Compound & Space group & Case & Functional & Calculated VBM–CBM gap [eV] \\
\hline
TlAgCs$_2$Cl$_2$F$_4$ & I4/mmm & - & GW (G0W0 from HSE06) & 3.38 \\
RhCr & Pmma & - & PBEsol+SOC & 0.00 \\
CuHgBa$_2$ & R3m & - & DFT-PBEsol & 0.00 \\
SrO2 & Cmcm & +2% biaxial strain in the (001) plane & r²SCAN+D3(BJ) & 2.96 \\
NiInF$_6$ & R$\bar{3}$ & -1.5% uniaxial strain along [0001] & DFT-PBEsol & 0.00 \\
epsilon-TiO & - & +3% biaxial strain in the (0001) plane & rSCAN & 0.00 \\
Ga$_2$Ag$_2$ScZr & C2/m & - & HISS & 0.00 \\
ordered Mg$_{0.5}$Zn$_{0.5}$SnSe$_2$ & P$\bar{4}$2m & - & EV93 & 0.34 \\